At the HSE06 ΔSCF on r2SCAN+rVV10 geometries level, a Cl atom (bonded to Al; accepting an H bond from O; one of 2 alike) of intact adsorbed AlMeCl2 on amorphous SiO2 with 4.1 OH per nm² (coverage 0.69 per nm²) (remark: not checked against measurements; one small patch, and a learned potential made the glass; the surface is metastable, as it has a lower form) shows a core-level Cl 2p3/2 binding-energy shift (relative to Cl bonded to Al in gaseous AlMeCl2) of -1.07 eV.
According to RPBE//rev-vdW-DF2, MoOBr* → MoO* + Br* on the Si-terminated Mo3Si(110) surface has a reaction barrier measured from the adsorbed reactant of 0.66 eV.
At the RPBE//rev-vdW-DF2 level, Cl atom transfer from adsorbed MoO2Cl2 to the Si-terminated (112) surface of tetragonal MoSi2, leaving MoO2Cl* shows a reaction barrier measured from the adsorbed reactant of 0.19 eV and an ETS relative to the gas-phase reactant of -1.20 eV.
According to r2SCAN-D4//ωB97X-D3(BJ), gaseous SiEt2Cl2 (name: dichlorodiethylsilane) (remark: not checked against measurements) has a vertical IE of 9.68 eV and an adiabatic ionisation energy of 9.21 eV.